DFT results

| Compound | Case | Theory | Remark | Forward intrinsic coercive field (maximum-slope estimate from the switching path) [MV/cm] | E<sub>c</sub>,int from the path's maximum slope, backward direction [MV/cm] |
|---|---|---|---|---|---|
| Pca2₁ Hf<sub>0.5</sub>Zr<sub>0.5</sub>O<sub>2</sub> with 3.12% Mg on cation sites, compensated by vacancies on 1.56% of O sites | (111)-oriented film at +3% epitaxial strain, biaxial, one Zr<sub>16</sub>Hf<sub>15</sub>MgO<sub>63</sub> special quasirandom structure, uniform switching in which polar layers become spacers and vice versa | DFT (PBEsol) | the same calculation in r2SCAN+rVV10 missed its lab check; another path to the same state is lower; real films switch at far lower fields | 11.5 | 10.1 |
| Pca2₁ ZrO<sub>2</sub> with 3.12% Ca on cation sites, compensated by vacancies on 1.56% of O sites | zero stress, single Zr<sub>31</sub>CaO<sub>63</sub> SQS cell, homogeneous polarization switching with polar and spacer layers interchanged | r2SCAN meta-GGA | the same calculation in r2SCAN+rVV10 missed its lab check; real films switch at far lower fields | 7.9 | 7.0 |
| cation-codoped polar orthorhombic Hf<sub>0.5</sub>Zr<sub>0.5</sub>O<sub>2</sub> containing Lu (12.5% of cation sites) and Nb (12.5% of cation sites) | zero stress, single Hf<sub>12</sub>Zr<sub>12</sub>Lu<sub>4</sub>Nb<sub>4</sub>O<sub>64</sub> SQS cell, homogeneous polarization switching with polar and spacer layers interchanged | DFT-LDA | the same calculation in r2SCAN+rVV10 missed its lab check; another path to the same state is lower; real films switch at far lower fields | 16.3 | 18.1 |
| wurtzite AlN co-doped with Mg (16.7% of cation sites) and Ta (8.33% of cation sites) | (0001) thin film, in-plane biaxial strain +2%, one Al<sub>36</sub>Mg<sub>8</sub>Ta<sub>4</sub>N<sub>48</sub> quasirandom supercell, homogeneous ferroelectric switching along the path through the planar h-BN-like configuration | r2SCAN meta-GGA | the same calculation in r2SCAN+rVV10 missed its lab check; real films switch at far lower fields | 20.9 | 19.4 |
| wurtzite AlN with Ca on 8.33% of the cation sites and Si on 8.33% of the cation sites | stress-free, one quasi-random Al40Ca4Si4N48 cell, uniform polarization reversal through the layered hexagonal structure | r2SCAN meta-GGA | the same calculation in r2SCAN+rVV10 missed its lab check; real films switch at far lower fields | 34.1 | 34.2 |
| polar orthorhombic (Pca21) HfO2 with Ce on 6.25% of the cation sites | (001) film at +2% biaxial strain, one quasi-random Hf30Ce2O64 cell, uniform polarization reversal with the polar and spacer layers swapping roles | r²SCAN+rVV10 | this method missed its lab check; the path passes a structure below both polar states; real films switch at far lower fields | 19.8 | 20.2 |
| polar orthorhombic (Pca21) ZrO2 with Ba on 3.12% of the cation sites and compensating vacancies on 1.56% of the O sites | (111) film at 0% biaxial strain, one quasi-random Zr31BaO63 cell, uniform polarization reversal with the polar and spacer layers swapping roles | DFT-LDA | the same calculation in r2SCAN+rVV10 missed its lab check; real films switch at far lower fields | 9.0 | 6.5 |
| polar orthorhombic (Pca21) ZrO2 with Mg on 3.12% of the cation sites and compensating vacancies on 1.56% of the O sites | (111) film at -1% biaxial strain, one quasi-random Zr31MgO63 cell, uniform polarization reversal through the tetragonal structure | r²SCAN+rVV10 | this method missed its lab check; real films switch at far lower fields | 8.8 | 6.8 |
| wurtzite GaN with Ca on 8.33% of the cation sites and Hf on 8.33% of the cation sites | stress-free, one quasi-random Ga40Ca4Hf4N48 cell, uniform polarization reversal through the layered hexagonal structure | r2SCAN meta-GGA | the same calculation in r2SCAN+rVV10 missed its lab check; real films switch at far lower fields | 32.6 | 28.8 |
| wurtzite Ga0.75Sc0.25N with compensating vacancies on 2.08% of the cation sites and compensating vacancies on 2.08% of the N sites | stress-free, one quasi-random Ga35Sc12N47 cell, uniform polarization reversal through the layered hexagonal structure | r2SCAN meta-GGA | the same calculation in r2SCAN+rVV10 missed its lab check; real films switch at far lower fields | 28.0 | 25.7 |
| polar orthorhombic (Pca21) HfO2 with Si on 3.12% of the cation sites and uncompensated vacancies on 3.12% of the O sites | stress-free, one quasi-random Hf31SiO62 cell, uniform polarization reversal with the polar and spacer layers swapping roles | r²SCAN+rVV10 | this method missed its lab check; real films switch at far lower fields | 18.8 | 11.0 |
| wurtzite Al0.67Sc0.33N with B on 8.33% of the cation sites | (0001) film at -3% biaxial strain, one quasi-random Al28Sc16B4N48 cell, uniform polarization reversal through the layered hexagonal structure | DFT-LDA | the same calculation in r2SCAN+rVV10 missed its lab check; real films switch at far lower fields | 28.3 | 27.0 |
| polar orthorhombic (Pca21) ZrO2 with Y on 12.5% of the cation sites and Nb on 12.5% of the cation sites | stress-free, one quasi-random Zr24Y4Nb4O64 cell, uniform polarization reversal with the polar and spacer layers swapping roles | DFT (PBEsol) | the same calculation in r2SCAN+rVV10 missed its lab check; real films switch at far lower fields | 6.4 | 9.1 |
| polar orthorhombic (Pca21) HfO<sub>2</sub> with Ti on 6.25% of the cation sites | (001)-oriented film at -2% epitaxial strain, biaxial, one Hf<sub>30</sub>Ti<sub>2</sub>O<sub>64</sub> special quasirandom structure, uniform switching through the t-phase | DFT (PBEsol) | the same calculation in r2SCAN+rVV10 missed its lab check; real films switch at far lower fields | 20.0 | 20.2 |
| polar orthorhombic HfO<sub>2</sub> containing Si on 3.12% of cation sites and uncompensated V_O on 1.56% of O sites | zero stress, single Hf<sub>31</sub>SiO<sub>63</sub> SQS cell, homogeneous polarization switching with polar and spacer layers interchanged | r²SCAN+rVV10 | this method missed its lab check; another path to the same state is lower; real films switch at far lower fields | 16.8 | 12.1 |
| Pca2₁ ZrO<sub>2</sub> with 6.25% Co on cation sites, compensated by vacancies on 3.12% of O sites | zero stress, single Zr<sub>30</sub>Co<sub>2</sub>O<sub>62</sub> SQS cell, homogeneous polarization switching with polar and spacer layers interchanged | DFT-LDA | the same calculation in r2SCAN+rVV10 missed its lab check; real films switch at far lower fields | 11.2 | 6.0 |
| Pca2₁ HfO<sub>2</sub> with 6.25% Gd on cation sites, compensated by vacancies on 1.56% of O sites | zero stress, single Hf<sub>30</sub>Gd<sub>2</sub>O<sub>63</sub> SQS cell, homogeneous polarization switching with polar and spacer layers interchanged | r2SCAN meta-GGA | the same calculation in r2SCAN+rVV10 missed its lab check; another path to the same state is lower; real films switch at far lower fields | 13.3 | 11.0 |
| HfO<sub>2</sub> in the polar orthorhombic Pca2_1 phase | +2% biaxially strained (101) film, homogeneous polarization reversal by polar/spacer layer interchange | r²SCAN+rVV10 | this method missed its lab check; another path to the same state is lower; real films switch at far lower fields | 16.5 | 16.5 |
| polar orthorhombic HfO<sub>2</sub> containing Si on 6.25% of cation sites and uncompensated V_O on 3.12% of O sites | cell relaxed to zero stress, single Hf<sub>30</sub>Si<sub>2</sub>O<sub>62</sub> SQS, all units switched together through Pbcm, oxygen penetrating the cation planes | r2SCAN meta-GGA | the same calculation in r2SCAN+rVV10 missed its lab check; real films switch at far lower fields | 36.7 | 24.7 |
| Pca2₁ Hf<sub>0.5</sub>Zr<sub>0.5</sub>O<sub>2</sub> with 18.8% Fe on cation sites, compensated by vacancies on 4.69% of O sites | cell relaxed to zero stress, single Hf<sub>13</sub>Zr<sub>13</sub>Fe<sub>6</sub>O<sub>61</sub> SQS, all units switched together through Pbcm, oxygen penetrating the cation planes | r²SCAN+rVV10 | this method missed its lab check; an electronic state is unsure; real films switch at far lower fields | 13.4 | 12.1 |
| wurtzite-structure Al<sub>0.75</sub>Sc<sub>0.25</sub>N with 16.7% of its cation sites occupied by Ga | (0001) thin film, in-plane biaxial strain -1%, one Al<sub>28</sub>Sc<sub>12</sub>Ga<sub>8</sub>N<sub>48</sub> quasirandom supercell, homogeneous ferroelectric switching along the path through the planar h-BN-like configuration | DFT-LDA | the same calculation in r2SCAN+rVV10 missed its lab check; real films switch at far lower fields | 31.0 | 30.9 |
| Hf<sub>0.5</sub>Zr<sub>0.5</sub>O<sub>2</sub>:(Ta,N) in the polar Pca2₁ phase, 6.25% cation-site Ta and 3.12% anion-site N | cell relaxed to zero stress, single Hf<sub>15</sub>Zr<sub>15</sub>Ta<sub>2</sub>O<sub>62</sub>N<sub>2</sub> SQS, all units switched together through Pbcm, oxygen penetrating the cation planes | r2SCAN meta-GGA | the same calculation in r2SCAN+rVV10 missed its lab check; real films switch at far lower fields | 16.8 | 16.8 |
| Pca2₁ ZrO<sub>2</sub> with 3.12% Ca on cation sites, compensated by vacancies on 1.56% of O sites | (111)-oriented film at -2% epitaxial strain, biaxial, one Zr<sub>31</sub>CaO<sub>63</sub> special quasirandom structure, uniform switching in which polar layers become spacers and vice versa | r2SCAN meta-GGA | the same calculation in r2SCAN+rVV10 missed its lab check; real films switch at far lower fields | 6.9 | 3.9 |
| wurtzite-structure Al<sub>0.67</sub>Sc<sub>0.33</sub>N with 8.33% of its cation sites occupied by Ga | (0001) thin film, in-plane biaxial strain +1%, one Al<sub>28</sub>Sc<sub>16</sub>Ga<sub>4</sub>N<sub>48</sub> quasirandom supercell, homogeneous ferroelectric switching along the path through the planar h-BN-like configuration | DFT (PBEsol) | the same calculation in r2SCAN+rVV10 missed its lab check; real films switch at far lower fields | 15.6 | 15.7 |